DFT results

Within SCAN+rVV10, the (010) surface of lead tin telluride PbSn<sub>5</sub>Te<sub>6</sub> in C2/m, monoclinic (d<sub>slab</sub> = 6.7 Å) is found to have a vacuum work function of 4.58 eV. Within DFT (r2SCAN), Al substituting for Zn (site 1 of 3) in Ca2PdZn4Si3 in P-4m2 (1 in 12) is found to have a ΔE<sub>sub</sub> of -0.03 eV. Within DFT (PBEsol), the intermetallic Ti<sub>2</sub>Ni<sub>2</sub>Al(100) surface in P4/mbm, tetragonal (d<sub>slab</sub> = 13.4 Å) is found to have a DOS within ~0.2 eV of E<sub>F</sub> of 0.910 states/eV per atom. Within BEEF-vdW, the Cd4 S4 Te1 Zn1(100) surface in I-4m2, tetragonal (d<sub>slab</sub> = 6.2 Å) is found to have an ionization potential (IP) of 5.36 eV. Within BEEF-vdW, the (10-10) surface of scandium zinc gallium germanide Sc<sub>3</sub>ZnGa<sub>3</sub>Ge<sub>2</sub> in P-62m, hexagonal (d<sub>slab</sub> = 17.6 Å) is found to have a vacuum work function of 3.64 eV. intermetallic Pd<sub>5</sub>Au<sub>2</sub>Cu in I4/mmm, tetragonal was studied in OFR2 (remark: doubtful: it includes the strain energy of another functional's geometry), where its formation energy per atom equals -0.07 eV per atom. Within rVV10, a sheet of TiCl2 in R3m (2 layers) is found to have a hole effective mass (harmonic mean over directions) of 0.666 m0. Within r²SCAN+D3(BJ), As5 Sb3 Se12 in Pm, monoclinic is found to have a cell volume per atom of 25.9 A^3/atom. Within MACE-MPA-0 (machine-learned potential), Al2 Co1 Hf2 Ir2 Ni1 in P-4m2, tetragonal is found to have a cell volume per atom of 15.0 A^3/atom. The (10-10) surface of In2AlAs3 in P63mc (3.6 Å film) was studied in DFT (r2SCAN), where its surface energy equals 0.47 J/m2. Within PBEsol+DMFT, aluminum incorporated on the iridium sublattice in intermetallic Nb<sub>3</sub>Ir in Pm-3n, cubic (1-in-8 replacement) is found to have a largest paramagnetic-state d-shell local moment at long times of 0.096 μB and a largest instantaneous d-shell moment m<sub>inst</sub> of 1.730 μB. A freestanding sheet of Hf1 S1 Se9 Sn4 was studied in DFT-LDA (remark: doubtful), where its ionization potential (IP) equals 6.06 eV.